{"compound": "monoclinic HfO2(-111) bearing 2.3 terminal and 2.3 bridging OH groups per nm², after uptake of 6.1 HCl per nm²", "system": "reaction HCl(g) → HCl(surface, split or whole), 1.31 nm² cell", "method": "RPBE//r2SCAN+rVV10", "remark": "not checked against measurements", "average reaction energy from zero to this coverage [eV]": -0.62, "mean energy change of the reaction on going from 4.6 nm⁻² to this coverage [eV]": -0.04}
{"compound": "initially bare Al(110), after adsorbing 4.4 Cl per nm²", "system": "reaction 1/2 Cl2(g) → Cl(surface), 0.90 nm² cell", "method": "rev-vdW-DF2//r2SCAN+rVV10", "remark": "r2SCAN+rVV10 missed its lab check", "average reaction energy from zero to this coverage [eV]": -2.31, "mean energy change of the reaction on going from 2.2 nm⁻² to this coverage [eV]": -2.26}
{"compound": "(2×1) Si(100) with H on every dimer atom, one each, after 3.4 nm⁻² of the H is displaced by I", "system": "reaction H(surface) + HI(g) → I(surface) + H2(g), 1.18 nm² cell", "method": "HSE06//r2SCAN+rVV10", "remark": "r2SCAN+rVV10 missed its lab check on metals", "average reaction energy from zero to this coverage [eV]": -0.71, "mean energy change of the reaction on going from 1.7 nm⁻² to this coverage [eV]": -0.70}